{"formula": "bare Mo(110)", "case": "surface Mo atom (bonded to 10 Mo, and to W of the adsorbate; level with the adsorbate-free surface's top heavy atom; one of 2 alike) beside the adsorbed product of the step WF4* → WF3* + F* (earlier: WF6 dissociates at its bond to F, then the fragment gives F to the face), coverage 0.89 per nm²", "xc": "r²SCAN on r²SCAN+rVV10 geometries", "remark": "the product may have lower forms", "atoms-in-molecules (AIM) charge on Mo in the ground state [e]": 0.01, "q_Bader(Mo) with the core hole (hole charge included) [e]": -0.48}